Computed values

formula  case  functional  remark  proportion of the band due to the named motion [%]
amorphous SiO2 with 4.1 OH per nm²  band of the rock of CH3 bonded to Si (the highest in wavenumber of 3 such; 2 modes per cell) at the reacting site before the step O-H* + O-SiMe2(NMe2)* → (O)2SiMe2* + HNMe2 (earlier: SiMe2(NMe2)2 binds at O-H and loses NMe2 as HNMe2), 1.5 nm² cell  r2SCAN+rVV10  one small patch, and a learned potential made the glass  75